First-principles data

formula & space group & method & result \\
\hline
chalcopyrite-type CuPN2 & - & HSE06 hybrid DFT & computed smallest direct band-gap energy Eg,dir 3.72 eV; mass density 5.30 g/cm^3; formation energy ΔEcp relative to the most competing phases -13 meV per atom \\
trigonal CaAs2O6 & P-31m, No. 162 & evGW0 from r2SCAN & lowest direct quasiparticle bandgap at the evGW₀ level 7.26 eV \\